Calculated properties

r2SCAN gives Mo2CoNi (Pmmm) a Mo 4d orbital occupancy per atom of 5.3, a DOS-weighted average of E − E$_F$ over occupied Mo 4d states of -2.96 eV, a Co 3d orbital occupancy per atom of 7.7, a DOS-weighted average of E − E$_F$ over occupied Co 3d states of -2.54 eV, a Ni 3d orbital occupancy per atom of 8.8 and a DOS-weighted average of E − E$_F$ over occupied Ni 3d states of -2.27 eV.

r2SCAN gives MnAgAu2 (Fm-3m) a Mn 3d orbital occupancy per atom of 5.4, a DOS-weighted average of E − E$_F$ over occupied Mn 3d states of -3.59 eV, an Ag 4d orbital occupancy per atom of 9.8, a DOS-weighted average of E − E$_F$ over occupied Ag 4d states of -4.82 eV, an Au 5d orbital occupancy per atom of 9.8 and a DOS-weighted average of E − E$_F$ over occupied Au 5d states of -4.69 eV.